{"compound": "Ta₄Ru₃RhGa₂Al₂", "space_group": "Imm2, orthorhombic", "method": "HSE06", "remark": "doubtful: the cell and its end members may not have kept one structure", "energy of mixing from Ta2Rh2GaAl and Ta2Ru2GaAl in the P-6m2 structure [meV/atom]": -13.79}